Simulation summary

With GGA-PBEsol, we obtain for La3Rh2In3 (P-62m) a bulk modulus of 75 GPa.

Calculations on K5AgO2Po (P4/mmm) with optB88-vdW yield a hole mass (harmonic mean over directions) of 1.386 m_e.